DFT results

amorphous InGaZnO4, Zn atom (bonded to 5 O; 2.73 Å from the defect) at an O vacancy holding one H (charge +1; as H on metal; the missing O was bonded to 1 In and 2 Ga; nearest metals Ga at 1.9 Å, Ga at 2.1 Å, In at 2.3 Å, Zn at 2.8 Å and Zn at 3.1 Å); HSE06 on r2SCAN geometries (remark: such values missed their lab check; a learned potential made the glass; includes a lasting rearrangement of the glass); quadrupole coupling C_Q of ⁶⁷Zn 13.6 MHz